Simulation summary

Task: estimate the r²SCAN result for a (0001) slab of layered lithium niobite (terminated by half a layer of Li, with O beneath, from the bulk band edges) (remark: The ionisation energy lies outside the usual range, so it may be wrong).
Answer: electron affinity -0.61 eV

Task: estimate the r2SCAN with HSE06 band edges result for the V_{Sc} defect in 3R-ScAgO2 (at the chemical potentials of the host's decomposition phases) (remark: further charges may be stable).
Answer: formation energy with Fermi level at valence band top (charge -2) 6.27 eV and formation energy with Fermi level at valence band top (charge -3) 7.22 eV

Task: estimate the HSE06 result for the Hf_{Si}-Na_{i} associate in low quartz (silica) (remark: shallow levels aren't counted).
Answer: highest stable charge 1 e

Task: estimate the r2SCAN with HSE06 band edges result for the Sn_{C} defect in Si2CN4 (Aea2, orthorhombic) (remark: further charges may be stable).
Answer: zero phonon line (electron capture at charge 0) 3.02 eV, relaxation energy (electron capture at charge 0) 1.47 eV, mean phonon energy (electron capture at charge 0) 60 meV, lower bound on the Huang Rhys factor (electron capture at charge 0) 24.5, classical barrier to nonradiative capture (electron capture at charge 0) 0.41 eV and emission peak if radiative (electron capture at charge 0) 1.55 eV

Task: estimate the r2SCAN+rVV10 result for the (112) surface of Ba3ZrS5 (I4/mcm) (ending in half a plane of Ba4S2 over 2 S, from the bulk band edges).
Answer: electron affinity 1.79 eV

Task: estimate the r²SCAN result for a (111) slab of Ga3ZnTi4 (Fmmm, orthorhombic) (Zn-terminated, with Ti beneath).
Answer: work function 4.26 eV

Task: estimate the r2SCAN with HSE06 band edges result for the Sm_{Ga} defect in 2H-gallium phosphide (at the defect's most favorable μ limit).
Answer: formation energy with Fermi level in mid gap 2.59 eV

Task: estimate the r2SCAN+rVV10 with HSE06 band edges result for the Se_{i} defect in In2SrSe4 (Fddd, orthorhombic) (at the defect's most favorable μ limit) (remark: further charges may be stable).
Answer: formation energy with Fermi level at valence band top (charge +2) -0.50 eV, formation energy with Fermi level at valence band top (charge +1) 0.28 eV, formation energy with Fermi level at valence band top (charge 0) 0.90 eV, formation energy with Fermi level at valence band top (charge -1) 2.76 eV and formation energy with Fermi level at valence band top (charge -2) 4.28 eV

Task: estimate the r²SCAN result for a neutral Zn vacancy in Ag2ZnSiO4 (Pc) (Zn-rich).
Answer: formation energy 5.25 eV

Task: estimate the r2SCAN with HSE06 band edges result for the Cr_{Ca} defect in CaSrSi (Pnma, orthorhombic) (at the defect's most favorable μ limit).
Answer: formation energy with Fermi level in mid gap 1.25 eV

Q: What does HSE06 give for the (010) surface of beta-FeP4 (C2/c) (ending in FeP2 over 2 P, from the bulk band edges)?
A: The ionization energy is 5.67 eV.

Q: What does HSE06 give for a (011) slab of CuYCaSe2S (Cmcm, orthorhombic) (Cu-terminated, with Se beneath, from the bulk band edges)?
A: The ionization energy is 6.07 eV.

Task: estimate the HSE06 result for a (001) slab of Bi2Sr2O5 (P2_1/m, monoclinic) (Bi-terminated, with 2 O beneath, from the bulk band edges).
Answer: electron affinity 2.02 eV

Task: estimate the r2SCAN with HSE06 band edges result for the Si_{N} defect in Ca4SiN4 (P2_1/c, monoclinic) (site multiplicity 4, Wyckoff letter e, coordinates 0.4 0.53 0.6) (remark: further charges may be stable).
Answer: transition level above valence band (0/-1) 1.82 eV and transition level below conduction band (0/-1) 0.64 eV

Q: What does r2SCAN on a learned potential's paths give for Gd migration by the vacancy mechanism in Gd3NbO7 (C2221) (charge: 3, path: the easiest)?
A: The migration barrier is 2.35 eV.

Q: What does r2SCAN+rVV10 with HSE06 band edges give for interstitial H in rock-salt SrSe (Fm-3m)?
A: The transition level above valence band (+1/-1) is 1.71 eV and the transition level below conduction band (+1/-1) is 1.36 eV.